Simulation summary

At the DFT (r2SCAN) level, a Ga atom (bonded to 4 O; 2.56 Å from the defect) at interstitial H (charge -1; as H on metal; nearest metals Zn at 1.6 Å, Zn at 1.8 Å, Ga at 2.6 Å, Zn at 2.7 Å and In at 3.2 Å) in amorphous InGaZnO4 (remark: such values missed their lab check; a learned potential made the glass; usually not the lowest form at this charge) shows a ⁷¹Ga NMR quadrupolar coupling parameter C_Q of 12.2 MHz and an electric field gradient asymmetry parameter of 0.89.